First-principles data

[r2SCAN] amorphous indium gallium zinc oxide with an atomic ratio of In:Ga:Zn = 2:1:1, In atom (bonded to 6 O; 3.67 Å from the defect) at an O vacancy holding one H (charge +1; as H on metal; the missing O was bonded to 2 In, 1 Ga and 1 Zn; nearest metals In at 2.1 Å, Zn at 2.2 Å, In at 2.2 Å, Ga at 2.5 Å and Zn at 3.0 Å) (remark: not checked against measurements; a learned potential made the glass; without the cell's charged background, about 0.2 eV higher per unit of positive charge; with the core hole its sign may differ): initial-state In 1s core-level binding energy shift relative to the In average in the defect-free film = -0.12 eV, initial-state ΔBE(In 1s) vs. the same atom without the defect = -0.03 eV
[rev-vdW-DF2] reaction of adsorbed AlH(CH3)2 with adsorbed TiBr4 to give adsorbed AlH(CH3)2Br and adsorbed TiBr3 on Al-terminated γ-TiAl(110) (remark: this method missed its lab check; the barrier may be too low, as DFT didn't follow the whole path): transition-state energy relative to the separately adsorbed reactants = 1.38 eV
[r2SCAN on HSE06 geometries] cubic Y2O3 [Ia-3, No. 206], F_O, charge 0, spin 1/2, about C1 symmetry, nucleus: F with 4 Y at 2.33 to 2.60 Å, part of the defect, 2.6 Å from the atom with the most spin (remark: this charge is never the stable one): atomic spin population (Voronoi partitioning) = 0.009 electrons
[CCSD(T)//ωB97X-D3(BJ)] the gas-phase dissociative electron attachment e⁻ + CF3CH2 → CH2=CF2 + F⁻, parent molecule: 2,2,2-trifluoroethyl radical (remark: not checked against measurements): thermodynamic threshold (T = 0 K) = -0.73 eV
[PBEsol] Sr3Ti2O7:Hf (Ruddlesden-Popper structure, 2 Hf in place of Ti per 2 f.u.), lowest arrangement found, stress-free, space group Cc, the ideal Ruddlesden-Popper cell's axes a ≤ b (remark: the same calculation in PBEsol on the r2SCAN+rVV10 structure missed its lab check): ε∞,aa = 4.69, bb component of the electronic dielectric tensor = 4.69, ε∞ along c = 4.67
[r2SCAN] initially clean Cu(111) with 1.5 F atoms added per nm², recoil ejection of Cu from the surface, kick along the outward normal to the Cu atom, which has 9 Cu-Cu and 1 Cu-F bonds to the surface and lies 1.40 Å below the highest atom, 0.66 nm² cell at 0 K: mean length of its Cu-Cu bonds to the surface (before the kick) = 2.55 Å, Cu–F internuclear separation for the bond holding it to the surface before the recoil is applied = 2.08 angstrom, atoms-in-molecules (AIM) charge on the kicked Cu before the impulse = 0.18 e, mean Bader charge on the bonded Cu neighbors before the kick = 0.04 e, mean Bader charge on the bonded F neighbors before the kick = -0.73 e
[B2GP-PLYP-D3(BJ)//ωB97X-D3(BJ)] gas-phase DEA reaction PO2Br + e⁻ → PO2⁻ + Br (remark: not checked against measurements): thermodynamic threshold (T = 0 K) = -0.56 eV
[transition-state theory on r2SCAN+rVV10] amorphous SiOCN with 11% H (modelled as Si40O40N18C10H14), reaction Si-C + NH3 → Si-NH2 + H-C of one molecule with one Si-C bond, at one 1.98 Å bond picked for a low transition state and for a low product, with the attacked Si bonded to 2 O, 1 N and 1 C, and the leaving C to 2 H and 2 Si at angles of 97°, 109° and 140° to the bond (remark: not checked against measurements; the glass is a bond-switching model; other bonds change too; may be several orders of magnitude too high; rough, as the saddle's unstable mode wasn't resolved; no tunnelling or back reaction): log10(r/s⁻¹) for the per-bond rate r at 25 °C and an equilibrium gas pressure of 1 bar = 0.0